DFT results

formula	space group	case	theory	remark	surface energy γ [J m⁻²]
CoAl12	Im-3	(001) face, 7.4 Å thick	DFT-HSE06	doubtful: it includes the strain energy of another functional's geometry	1.03
CoAu5	P4/mmm	(101) face, 11.1 Å thick	DFT-HSE06	doubtful: it includes the strain energy of another functional's geometry	1.16